Calculated properties

compound  symmetry  method  Poisson's ratio ν<sub>H</sub> in the Hill approximation  polycrystalline longitudinal sound velocity [km/s]  isotropic aggregate V<sub>S</sub> [km/s]  θ<sub>D</sub> from elastic constants [K]
ZrTi<sub>5</sub>O<sub>2</sub>  Imm2  PBEsol  0.265  7.154  4.045  556.8
K2SnNbO6  Fm-3m  r2SCAN  0.258  7.754  4.427  619.2